Simulation summary

We ran DFT-r2SCAN on the Vac_{Al} defect in corundum (aluminum(III) oxide) (net spin 1 μB at charge -2 and 0 μB at charge -3) (remark: less sure for a partly filled level; such values missed their lab check) and found that its PL FWHM (0 K, electron capture, initial charge -2) is 0.56 eV and its free-to-bound emission linewidth at 0 K (hole capture in charge state -3) is 0.53 eV. When the reaction La-O + NH3 → La-NH2 + H-O of one molecule with one La-O bond in a-LaAlO3 (at one 2.37 Å bond picked for a low product, with the attacked La bonded to 6 O, and the leaving O to 4 La at angles of 96°, 115° and 138° to the bond) is calculated with transition-state theory on r2SCAN+rVV10 (remark: not checked against measurements; a learned potential made the glass; other bonds change too; the search is unsure in glasses with a metal; includes the molecule's move from another atom, where it may react more easily; the attacked bond doesn't fully break; no tunnelling or back reaction), the base-10 logarithm of the unimolecular rate constant in s⁻¹ for reaction of the pre-reactive complex at 400 °C is 0.6 and the base-10 logarithm of the unimolecular rate constant in s⁻¹ for reaction of the pre-reactive complex at 900 °C is 6.0. We ran transition-state theory on optB88-vdW//r2SCAN+rVV10 on the reaction O-H* + HfCp(NMe2)3 → O-Hf(C5H5)(NMe2)2* + HNMe2 (HfCp(NMe2)3 = (cyclopentadienyl)tris(dimethylamido)hafnium) on Mo native oxide, modeled as a-MoO3 with 4.1 OH/nm² (1.46 nm² cell, gas at 10 Pa) (remark: not checked against measurements; an upper limit; one patch of a glass that a learned potential made) and found that its k_B T² d ln k_des/dT for the gaseous product at 250 °C is 0.61 eV and its log10(k_des/s⁻¹) of the gaseous product at 250 °C is 12.2. When the reaction Ru(CH3)Cp(CO)2(g) + chd(g) → Ru(s) + C6H6(g) + CpH(g) + 2 CO(g) + CH4(g) (chd: 1,3-cyclohexadiene) is calculated with CCSD(T) with measured sublimation enthalpies, the change in enthalpy on reaction, ΔH, at 298 K is 0.19 eV. When calcium- and zirconium-codoped wurtzite AlN, with 16.7% and 16.7% of cation sites occupied, respectively ((0001) film at -3% biaxial strain, one quasi-random Al32Ca8Zr8N48 cell) is calculated with DFT-r2SCAN (remark: the same calculation in r2SCAN+rVV10 missed its lab check), the ε_∞ perpendicular to c is 5.10 and the ε_zz^∞ (z ∥ c) is 5.25. We ran ωB97M-V//ωB97X-D3(BJ) on the gas-phase dissociative ionization e⁻ + PH2(OtBu) → PH2⁺ + OtBu + 2 e⁻ (remark: not checked against measurements) and found that its thermochemical reaction threshold ΔE(0 K) is 13.07 eV. We ran RPBE//r2SCAN+rVV10 on the etch step *AlCl + *Cl → AlCl2(g) (the Al is an adatom, and takes Cl from the terrace) on RuAl(110) at a terrace Cl density of 1.0 per nm² (1.00 nm² cell) (remark: not checked against measurements; its electronic state is in doubt; r2SCAN+rVV10's magnetism here may be an artefact; the open-shell product is less sure) and found that its ΔE to the separated products is 2.78 eV and its ΔE_des of the gaseous product is 2.67 eV. We ran a collision-limit estimate on r2SCAN-D4//PBE0-D3(BJ) on the gas-phase reaction W(CO)5(OH2) → W(CO)4(OH2) + CO (remark: not checked against measurements) and found that its common logarithm of an upper bound on the high-pressure-limit rate constant in s⁻¹ at 200 °C is -2.0, its common logarithm of an upper bound on the high-pressure-limit rate constant in s⁻¹ at 300 °C is 1.5 and its common logarithm of an upper bound on the high-pressure-limit rate constant in s⁻¹ at 400 °C is 3.9. We ran HSE06 ΔSCF on r2SCAN geometries on an In atom (with a share of the trapped electrons; neighbours O at 2.12, 2.15, 2.19 and 2.29 Å; nearest metal Ga at 2.53 Å; 1.76 Å from the defect) at an O vacancy holding one H (charge -1; as H on metal; the missing O was bonded to 1 In, 2 Ga and 1 Zn; nearest metals Ga at 1.6 Å, In at 1.8 Å, Ga at 2.1 Å, Zn at 2.6 Å and Zn at 3.6 Å) in amorphous InGaZnO_x (In/Ga/Zn molar ratio 1/2/1) (remark: not checked against measurements; a learned potential made the glass; metals trap two of the electrons, and in HSE06 such forms are almost never as stable as charge +1; without the cell's charged background, about 0.2 eV higher per unit of positive charge) and found that its In 3d chemical shift in binding energy, referenced to the average of all In sites in the defect-free film is -0.93 eV. When Sr-substituted ZnO (P63mc, Zn-site dopant fraction 6.25%, dopant concentration 2.6×10²¹ cm⁻³) (periodic array of neutral dopants, at the undoped r2SCAN lattice, no spin-orbit coupling) is calculated with TASK on r2SCAN geometries (remark: not checked against measurements), the host-band free-carrier density normalised to the dopant density is 0.00. We ran LC-ωPBE on a dangling bond of Ge3≡Ge• type near the Ge(001)/Al2O3 interface (0.6 Å into the Ge from interface 2, the lower (001) face of Ge against Al2O3, total charge 0, reaction: Ge• + H2O → Ge-OH + H) (remark: one path at one site in one model; the bonds that change differ from those named; the released atom ends up bonded, not free; not checked against measurements) and found that its activation barrier in the forward direction is 0.20 eV. When the reaction P (second layer) + Si (top layer) → P (top layer) + Si (second layer) (direct exchange between the top two layers; the two bonded atoms swap places directly, with no adatom or vacancy to help) on 2×1-reconstructed clean Si(001) surface at +3.0% biaxial in-plane strain (2.51 nm² cell) is calculated with rev-vdW-DF2//r2SCAN+rVV10 (remark: not checked against measurements; a bare dimer is flat rather than buckled in some state; on this stretched face a flat dimer may be lower), the ΔE_rxn is -0.46 eV.